Computed values

An O atom (bonded to 2 Ga and 1 Zn; 3.49 Å from the defect) at interstitial H (charge +1; as a hydroxyl; nearest metals Ga at 2.4 Å, Ga at 2.5 Å, Zn at 2.8 Å, Zn at 2.8 Å and Ga at 3.0 Å) in amorphous GaZnO_x (Ga/Zn = 1/1) was studied in r²SCAN (remark: not checked against measurements; a learned potential made the glass; without the cell's charged background, about 0.2 eV higher per unit of positive charge; with the core hole its sign may differ), where its initial-state ΔBE(O 1s) vs. the O mean in the defect-free film equals 0.01 eV and its initial-state ΔBE(O 1s) vs. the same atom without the defect equals 0.12 eV.
Within r²SCAN, the In(Al)–v(Al) center in aluminum arsenide (lowest-energy structure on the migration pathway) (remark: a rival form or path lies close; not checked against measurements) is found to have a relaxation volume in charge state -3 with the Fermi level at the valence band maximum of 0.6 Å^3 and a relaxation volume for q = -3, E_F at the CBM of 10.1 Å^3.
Within ωB97M-V/SMD//B3LYP-D4, IM3 in the aqueous-phase attack of H3PO4 on the Si-N bond of SiF3-NHCH3 (SiCN cluster model) (3 further explicit waters, etchant at 1 mol/L, associative path; at this point: adduct) is found to have a Si–N(leaving group) Wiberg bond index of 0.46, an IAO partial charge of the central Si of 1.94 e and an IAO charge q(N) of the leaving atom of -0.62 e.
An ordered monolayer of the carboxylic acid C13H26O2 (R-COOH → RCOO* + ½ H2, R = dodecyl) on clean Ni(111) was studied in rev-vdW-DF2 (remark: this kind of calculation missed its lab check), where its energetically most favorable coverage on a per-molecule basis (out of 3.85, 4.81 and 5.5) equals 4.81 molecules/nm².